{"formula": "a free-standing (101) film of 8 cation layers cut from polar orthorhombic (Pca21) Hf0.5Zr0.5O2", "case": "polar axis c, Hf and Zr in alternate planes, with 2 × (O replaced by 2 F) on each face per 37 Å² cell", "xc": "one-shot HSE06 on r²SCAN+rVV10 orbitals and geometries", "remark": "not checked against measurements; the bare film is only metastable; it may have no barrier to the lower form; only metastable", "change in ionisation energy from the bare film (from the bulk band edge, mean of both faces) [eV]": 2.53}
{"formula": "quartz (SiO2)", "sg": "P3221", "case": "C atom occupying an O lattice site adjacent to an O-site vacancy, net magnetization 2 μB (q = 0), 1 μB (q = -1)", "xc": "DD-r²SCAN", "remark": "the spin is unsure; such values missed their lab check", "vertical emission energy if radiative (electron capture at charge 0) [eV]": 3.06, "vertical photoionization energy (electron release from charge -1) [eV]": 5.54, "vertical emission energy if radiative (hole capture at charge -1) [eV]": 5.04, "vertical photoionization energy (hole release from charge 0) [eV]": 7.52}